| crystal | space group | theory | μ₀H_K [T] | magnetic hardness parameter κ | upper bound on (BH)_max [kJ/m³] |
|---|---|---|---|---|---|
| CrMn2As4 | C2/m | r2SCAN + spin-orbit coupling | 0.16 | 0.32 | 79 |